Compound, System, Functional, Remark, ¹⁷O quadrupolar coupling constant C_Q [MHz]
a-InZnO (In:Zn = 1:5), "O atom (bonded to 4 Zn; 2.86 Å from the defect) at an O vacancy (charge 0; the missing O was bonded to 2 In and 2 Zn; nearest metals Zn at 1.7 Å, In at 1.9 Å, In at 2.3 Å, Zn at 2.3 Å and Zn at 2.9 Å)", HSE06 on r2SCAN geometries, "such values missed their lab check; a learned potential made the glass; it may ionize in a larger cell; the sign means little, as η is near 1", -2.11
amorphous 1:4:1 indium-gallium-zinc oxide, "O atom (bonded to 1 In, 1 Ga and 2 Zn at 1.88 to 2.42 Å), defect-free, quenched sample 3", HSE06 on r2SCAN geometries, such values missed their lab check; a learned potential made the glass, 4.66
a-GaZnO (Ga:Zn = 5:1), "O atom (bonded to 3 Ga at 1.78 to 2.09 Å), defect-free, quenched sample 7", HSE06 on r2SCAN geometries, such values missed their lab check; a learned potential made the glass, 5.47
amorphous 3:2:1 indium-gallium-zinc oxide, "O atom (bonded to 1 In and 2 Ga; to 2 In and 2 Ga without the defect; 2.97 Å from the defect) at an O vacancy holding one H (charge -1; as H on metal; the missing O was bonded to 1 In, 1 Ga and 1 Zn; nearest metals In at 1.9 Å, Ga at 2.0 Å, Zn at 2.4 Å, In at 2.5 Å and Ga at 3.0 Å)", HSE06 on r2SCAN geometries, "such values missed their lab check; a learned potential made the glass; it may ionize in a larger cell; metals trap two of the electrons, and in HSE06 such forms are almost never as stable as charge +1; includes a lasting rearrangement of the glass", 4.36